DFT results

| compound | symmetry | theory | remark | alloy formation enthalpy from the Ama2 parent compounds Ti$_{2}$VAu and Ti$_{2}$VPd [meV per atom] |
|---|---|---|---|---|
| Au$_{3}$PdV$_{4}$Ti$_{8}$ | Cm | HSE06 hybrid DFT | doubtful: it includes the strain energy of another functional's geometry | -3.476 |